First-principles data

| Formula | System | Method | Remark | Mean energy of the minority-spin Mo d level in the conduction band (above the valence band edge) [eV] | Bottom of the minority-spin Mo d level in the conduction band (above the valence band edge) [eV] | Top of the minority-spin Mo d level in the conduction band (above the valence band edge) [eV] | Occupancy of the minority-spin Mo d resonance in the conduction band [%] | Share on Mo of the minority-spin Mo d level in the conduction band [%] |
|---|---|---|---|---|---|---|---|---|
| Ia-3 In2O3 containing 1.9×10²¹ Mo atoms/cm³ in place of 6.25% of the In atoms | ordered neutral dopants, site CN = 6 (O neighbors), undoped-host lattice (r2SCAN), site sym. -3, w/o SOC | r2SCAN | not checked against measurements; another form is close in energy, and other methods may prefer it; dopant states pin the Fermi level, so the carrier count is an estimate | 5.02 | 4.47 | 5.64 | 0.0 | 60 |
| β-Ga2O3 (C2/m) with Mo on 8.33% of the Ga sites (3.2×10²¹ cm⁻³) | periodic array of neutral dopants, site beside 6 O, at the undoped r2SCAN lattice, no spin-orbit coupling | r2SCAN | not checked against measurements | 5.57 | 5.14 | 5.99 | 0.0 | 74 |